Simulation summary

ordered YTe0.75S0.25 [R-3m] | r2SCAN+rVV10 | hyperbolic bandwidth: 0.24 eV | interband ε2 averaged over 800–2500 nm: 25
EuRhSi3 [I4mm] | r²SCAN | ρλ product along the least favorable axis: 33.5 ×10⁻¹⁶ Ω m²
La2Pt8As [Amm2] | r²SCAN | ρλ product along the least favorable axis: 29.7 ×10⁻¹⁶ Ω m²
Sb2S [P-3m1] | r2SCAN+rVV10 | mean Sb Bader volume: 27.9 Å3 | mean S Bader volume: 26.4 Å3
K4CrO5 [I4] | HSE | calculated Eg^dir: 2.73 eV | calculated SOC-corrected band gap: 2.71 eV
K4MgZnSn2 [C2/m] | r²SCAN | out-of-plane (⊥ ab) electron effective mass m*: 0.30 mₑ | conduction-band effective mass along b: 0.86 mₑ | electron effective mass me* along the a direction: 1.7 mₑ
Pb4LaSb3O13 [R3m] | r²SCAN | EFG tensor eigenvalue Vzz for La: 15.5 ×10²¹ V/m² | EFG asymmetry (La): 0.00 | modulus of the lanthanum nuclear quadrupole coupling e²Qq/h: 77.1 MHz | highest-frequency La NQR line: 16.5 MHz | EFG tensor eigenvalue Vzz for Sb: -11.6 ×10²¹ V/m² | EFG asymmetry (Sb): 0.14
Li2SnBr6 [R-3] | r2SCAN+rVV10 | EFG tensor eigenvalue Vzz for Li: 0.00 ×10²¹ V/m² | EFG tensor eigenvalue Vzz for Sn: 0.21 ×10²¹ V/m² | EFG asymmetry (Sn): 0.00 | EFG tensor eigenvalue Vzz for Br: 34.9 ×10²¹ V/m² | EFG asymmetry (Br): 0.05 | modulus of the bromine nuclear quadrupole coupling e²Qq/h: 261 MHz